cupric oxide in P4<sub>2</sub>/mmc, (101) facet, film 7.6 angstroms in thickness | PBEsol | average distance from each atom to its closest neighbor: 1.856 Å | z<sub>max</sub> − z<sub>min</sub> of the slab's atomic positions: 6.054 Å | minimum interatomic distance: 1.818 Å